DFT results

Mo-Cr compound Mo8Cr [I4/mmm, No. 139] by r2SCAN+rVV10 → cell volume per atom 15 Å3/atom